compound	system	method	remark	result
InGaZnO4 in a low-density amorphous state at 5.53 g/cm³	Ga atom (bonded to 4 O; 2.49 Å from the defect) at interstitial H (charge +1; as a hydroxyl; nearest metals Ga at 2.4 Å, Ga at 2.5 Å, In at 2.7 Å, Ga at 2.8 Å and In at 3.5 Å)	DFT-r2SCAN	such values missed their lab check; a learned potential made the glass	⁷¹Ga quadrupole coupling constant (C_Q) -22.6 MHz; EFG asymmetry parameter η 0.66
amorphous In-Ga-Zn oxide (In:Ga:Zn = 1:3:2)	Ga atom (bonded to 4 O; 2.64 Å from the defect) at interstitial H (charge -1; as H on metal; nearest metals Zn at 1.8 Å, In at 1.8 Å, Ga at 2.6 Å, Zn at 2.9 Å and Zn at 3.0 Å)	DFT-r2SCAN	such values missed their lab check; a learned potential made the glass; usually not the lowest form at this charge	⁷¹Ga quadrupole coupling constant (C_Q) -16.0 MHz; EFG asymmetry parameter η 0.89
a-In–Ga–Zn–O with cation ratio In:Ga:Zn = 3:1:2	Ga atom (bonded to 4 O at 1.82 to 1.88 Å), pristine structure from quench run 5	DFT-r2SCAN	such values missed their lab check; a learned potential made the glass	⁷¹Ga quadrupole coupling constant (C_Q) 22.9 MHz; EFG asymmetry parameter η 0.08
amorphous In-Ga-Zn oxide (In:Ga:Zn = 2:1:2)	Ga atom (bonded to 4 O; 3.43 Å from the defect) at an O vacancy holding one H (charge +1; as H on metal; the missing O was bonded to 3 In and 1 Ga; nearest metals Ga at 1.8 Å, In at 2.4 Å, In at 2.5 Å, In at 2.5 Å and Ga at 3.6 Å)	DFT-r2SCAN	such values missed their lab check; a learned potential made the glass	⁷¹Ga quadrupole coupling constant (C_Q) 24.6 MHz; EFG asymmetry parameter η 0.88
a-In–Ga–Zn–O with cation ratio In:Ga:Zn = 2:1:1	Ga atom (bonded to 4 O; 3.34 Å from the defect) at an O vacancy holding one H (charge +1; as H on metal; the missing O was bonded to 1 In, 1 Ga and 1 Zn; nearest metals Ga at 1.8 Å, In at 2.3 Å, Zn at 2.6 Å, Ga at 3.3 Å and Zn at 3.5 Å)	LAK on r²SCAN geometries	such values missed their lab check; a learned potential made the glass	⁷¹Ga quadrupole coupling constant (C_Q) 16.5 MHz
amorphous Ga2O3	Ga atom (bonded to 5 O; to 4 O without the defect; 3.18 Å from the defect) at an O vacancy holding one H (charge -1; as H on metal; the missing O was bonded to 4 Ga; nearest metals Ga at 1.9 Å, Ga at 2.1 Å, Ga at 2.2 Å, Ga at 2.3 Å and Ga at 3.2 Å)	DFT-r2SCAN	such values missed their lab check; a learned potential made the glass; metals trap two of the electrons, and in HSE06 such forms are almost never as stable as charge +1	⁷¹Ga quadrupole coupling constant (C_Q) -17.8 MHz; EFG asymmetry parameter η 0.72
a-In–Ga–Zn–O with cation ratio In:Ga:Zn = 3:1:1	Ga atom (bonded to 5 O at 1.82 to 2.12 Å), pristine structure from quench run 1	HSE06 on r²SCAN geometries	such values missed their lab check; a learned potential made the glass	⁷¹Ga quadrupole coupling constant (C_Q) 22.3 MHz
amorphous In-Ga-O with In:Ga = 1:1	Ga atom (bonded to 4 O; 3.52 Å from the defect) at an O vacancy holding one H (charge -1; as H on metal; the missing O was bonded to 3 In; nearest metals In at 1.6 Å, In at 2.1 Å, Ga at 3.1 Å, In at 3.5 Å and In at 3.6 Å)	LAK on r²SCAN geometries	such values missed their lab check; a learned potential made the glass; it may ionize in a larger cell; metals trap two of the electrons, and in HSE06 such forms are almost never as stable as charge +1	⁷¹Ga quadrupole coupling constant (C_Q) 13.6 MHz
amorphous In-Ga-Zn oxide (In:Ga:Zn = 1:3:6)	Ga atom (bonded to 4 O; 2.44 Å from the defect) at interstitial H (charge -1; as a hydroxyl; nearest metals Ga at 2.4 Å, Zn at 2.5 Å, Zn at 2.6 Å, Zn at 2.7 Å and Ga at 2.9 Å)	HSE06 on r²SCAN geometries	such values missed their lab check; a learned potential made the glass; metals trap two of the electrons, and in HSE06 such forms are almost never as stable as charge +1; includes a lasting rearrangement of the glass	⁷¹Ga quadrupole coupling constant (C_Q) 31.8 MHz
amorphous Ga-Zn-O with Ga:Zn = 5:1	Ga atom (bonded to 5 O; 3.89 Å from the defect) at an O vacancy holding one H (charge -1; as H on metal; the missing O was bonded to 2 Ga and 2 Zn; nearest metals Ga at 1.4 Å, Ga at 1.7 Å, Ga at 2.1 Å, Ga at 3.0 Å and Ga at 3.6 Å)	LAK on r²SCAN geometries	such values missed their lab check; a learned potential made the glass; metals trap two of the electrons, and in HSE06 such forms are almost never as stable as charge +1	⁷¹Ga quadrupole coupling constant (C_Q) 13.6 MHz
a-In–Ga–Zn–O with cation ratio In:Ga:Zn = 3:2:1	Ga atom (bonded to 4 O at 1.80 to 1.93 Å), pristine structure from quench run 1	DFT-r2SCAN	such values missed their lab check; a learned potential made the glass	⁷¹Ga quadrupole coupling constant (C_Q) 26.3 MHz; EFG asymmetry parameter η 0.63
amorphous In-Ga-O with In:Ga = 1:5	Ga atom (bonded to 6 O; 3.68 Å from the defect) at interstitial H (charge -1; as H on metal; nearest metals Ga at 1.5 Å, Ga at 2.5 Å, In at 2.5 Å, Ga at 3.0 Å and Ga at 3.2 Å)	DFT-r2SCAN	such values missed their lab check; a learned potential made the glass; usually not the lowest form at this charge; includes a lasting rearrangement of the glass; the sign means little, as η is near 1	⁷¹Ga quadrupole coupling constant (C_Q) -7.5 MHz; EFG asymmetry parameter η 0.94
amorphous In-Ga-Zn oxide (In:Ga:Zn = 2:2:1)	Ga atom (bonded to 4 O at 1.79 to 1.88 Å), defect-free, quenched sample 5	DFT-r2SCAN	such values missed their lab check; a learned potential made the glass; the sign means little, as η is near 1	⁷¹Ga quadrupole coupling constant (C_Q) -17.7 MHz; EFG asymmetry parameter η 0.90
a-In–Ga–Zn–O with cation ratio In:Ga:Zn = 1:2:1	Ga atom (bonded to 4 O at 1.80 to 1.87 Å), pristine structure from quench run 1	DFT-r2SCAN	such values missed their lab check; a learned potential made the glass	⁷¹Ga quadrupole coupling constant (C_Q) 29.6 MHz; EFG asymmetry parameter η 0.45
amorphous In-Ga-Zn oxide (In:Ga:Zn = 1:4:1)	Ga atom (with a share of the trapped electrons; neighbours O at 1.86, 1.89 and 1.97 Å; nearest metal In at 2.77 Å; 1.41 Å from the defect) at an O vacancy holding one H (charge -1; as H on metal; the missing O was bonded to 1 In and 2 Ga; nearest metals Ga at 1.4 Å, In at 1.9 Å, Ga at 2.1 Å, In at 3.4 Å and Ga at 3.5 Å)	LAK on r²SCAN geometries	such values missed their lab check; a learned potential made the glass; metals trap two of the electrons, and in HSE06 such forms are almost never as stable as charge +1	⁷¹Ga quadrupole coupling constant (C_Q) -19.2 MHz; EFG asymmetry parameter η 0.74
amorphous In-Ga-Zn oxide (In:Ga:Zn = 4:2:3)	Ga atom (with a share of the trapped electrons; neighbours O at 1.85, 1.90 and 1.95 Å; nearest metal In at 2.61 Å; 2.29 Å from the defect) at interstitial H (charge -1; as a hydroxyl; nearest metals Zn at 2.3 Å, Ga at 2.3 Å, Zn at 2.6 Å, Zn at 2.7 Å and In at 2.7 Å)	LAK on r²SCAN geometries	such values missed their lab check; a learned potential made the glass; metals trap two of the electrons, and in HSE06 such forms are almost never as stable as charge +1; the sign means little, as η is near 1	⁷¹Ga quadrupole coupling constant (C_Q) -21.0 MHz; EFG asymmetry parameter η 0.88
amorphous In-Ga-O with In:Ga = 1:2	Ga atom (bonded to 5 O; 3.48 Å from the defect) at an O vacancy holding one H (charge +1; as H on metal; the missing O was bonded to 1 In and 2 Ga; nearest metals Ga at 1.9 Å, Ga at 2.0 Å, In at 2.3 Å, In at 3.3 Å and Ga at 3.5 Å)	LAK on r²SCAN geometries	such values missed their lab check; a learned potential made the glass; the sign means little, as η is near 1	⁷¹Ga quadrupole coupling constant (C_Q) -9.0 MHz
amorphous Ga-Zn-O with Ga:Zn = 2:1	Ga atom (bonded to 4 O at 1.82 to 1.91 Å), pristine structure from quench run 2	HSE06 on r²SCAN geometries	such values missed their lab check; a learned potential made the glass	⁷¹Ga quadrupole coupling constant (C_Q) 23.1 MHz
amorphous In-Ga-Zn oxide (In:Ga:Zn = 1:1:4)	Ga atom (bonded to 4 O; 2.74 Å from the defect) at an O vacancy (charge +2; the missing O was bonded to 1 In, 1 Ga and 1 Zn; nearest metals In at 2.3 Å, Zn at 2.5 Å, Ga at 2.7 Å, In at 3.4 Å and In at 3.5 Å)	HSE06 on r²SCAN geometries	such values missed their lab check; a learned potential made the glass	⁷¹Ga quadrupole coupling constant (C_Q) -20.7 MHz
amorphous Ga-Zn-O with Ga:Zn = 1:5	Ga atom (bonded to 4 O; 3.88 Å from the defect) at an O vacancy holding one H (charge -1; as H on metal; the missing O was bonded to 4 Zn; nearest metals Zn at 1.4 Å, Zn at 1.6 Å, Zn at 1.8 Å, Zn at 2.2 Å and Zn at 3.6 Å)	HSE06 on r²SCAN geometries	such values missed their lab check; a learned potential made the glass; metals trap two of the electrons, and in HSE06 such forms are almost never as stable as charge +1	⁷¹Ga quadrupole coupling constant (C_Q) 30.9 MHz
amorphous Ga-Zn-O with Ga:Zn = 1:1	Ga atom (bonded to 4 O; 3.61 Å from the defect) at interstitial H (charge -1; as a hydroxyl; nearest metals Ga at 2.4 Å, Zn at 2.4 Å, Zn at 2.7 Å, Zn at 3.1 Å and Zn at 3.2 Å)	DFT-r2SCAN	such values missed their lab check; a learned potential made the glass; metals trap two of the electrons, and in HSE06 such forms are almost never as stable as charge +1; includes a lasting rearrangement of the glass	⁷¹Ga quadrupole coupling constant (C_Q) 14.3 MHz; EFG asymmetry parameter η 0.70
amorphous In-Ga-O with In:Ga = 2:1	Ga atom (bonded to 4 O at 1.83 to 1.92 Å), pristine structure from quench run 1	LAK on r²SCAN geometries	such values missed their lab check; a learned potential made the glass	⁷¹Ga quadrupole coupling constant (C_Q) 15.3 MHz